Simulation summary

[PET-MAD-S 1.6 (machine-learned potential)] ordered Hf0.5Ti0.5Si2 [No. 22], neutral Si vacancy (14-fold site), 36-atom cell, chemical potentials of the pure elements: E_f = 1.77 eV
[r²SCAN] α-cristobalite-like carbon dioxide [No. 92], neutral Li at an interstitial site, in the oxygen-rich limit, using a cell of 24 atoms: E_f = 1.16 eV